Calculated properties

compound & space group & case & method & remark & result \\
\hline
β-Si3N4 & P63/m & Rh on Si's site, charge -2, spin 3/2, about Cs symmetry, nucleus: Si with 4 N at 1.64 to 1.76 Å, 3.08 Å from the atom with the most spin, mean of 2 alike & r²SCAN on HSE06 geometries & - & net spin within the atom's Voronoi cell 0.015 electrons \\
interstitial H near the interface of SiO2 on Si0.75Ge0.25(110) strained to Si & - & distance to interface 1 = 0.4 Å, in a-SiO2, CN(Si) = 1 at q = +1, CN(Si) = 1 at q = -1 & TASK & one site in one model; its rebonding leaves an atom further out short of a bond; the same calculation in HSE06 missed its lab check & E(+1/-1) − EV, with EV of Si0.75Ge0.25 0.17 eV \\